Calculated properties

At the HSE06 hybrid DFT level, Al2O3/GaN(0001) interface with a nearby oxygen vacancy (4.7 Å into the amorphous Al2O3 from interface 2, the N face, (000-1), of GaN against Al2O3, at a site bonded to 3 Al) (remark: one site in one model; this method missed its lab check; includes rebonding) shows a vertical transition level relative to the valence band maximum of GaN, q = +1 → 0 of 3.98 eV, a Franck-Condon relaxation energy in charge state 0 after the vertical transition from +1 of 1.06 eV, a vertical transition level relative to the valence band maximum of GaN, q = 0 → +1 of 1.32 eV, a Franck-Condon relaxation energy in charge state +1 after the vertical transition from 0 of 1.60 eV and a ΔQ between the relaxed geometries of charge states +1 and 0 of 3.3 amu^½ Å.
According to HSE06 hybrid DFT, a Ga dangling bond (backed by three N) near the interface of SiO2 on GaN(1-100) (0.7 Å into the GaN from interface 2) (remark: one site in one model; this method failed its lab check on Si and SiC) has a vertical transition level relative to the valence band maximum of GaN, q = +1 → 0 of 3.75 eV, a Franck-Condon relaxation energy in charge state 0 after the vertical transition from +1 of 0.84 eV, a vertical transition level relative to the valence band maximum of GaN, q = 0 → +1 of 1.80 eV, a Franck-Condon relaxation energy in charge state +1 after the vertical transition from 0 of 1.11 eV and a ΔQ between the relaxed geometries of charge states +1 and 0 of 3.6 amu^½ Å.